When monoclinic Zr3Ti4NiSi8 (space group Pm) is calculated with BLYP (remark: doubtful: the average over energy may be far from the value at the Fermi level itself, and can even change the other way), the density of states within about 0.4 eV of the Fermi level is 0.505 states/eV per atom.
We ran MS-PBEl on the (110) surface of cubic Sc2PtPd (space group Fm-3m) (film 13.8 angstroms in thickness) and found that its work function is 3.49 eV.
We ran r²SCAN+D3(BJ) on the (001) surface of orthorhombic silver(I) selenate (Ag2SeO4) (space group Fddd) (film 12.5 angstroms in thickness) and found that its electron affinity is 5.40 eV.
We ran HSE06 on the (010) surface of CrRu5 (space group Cm) (4.0 Å film) and found that its density of states within about 0.2 eV of the Fermi level is 0.735 states/eV per atom.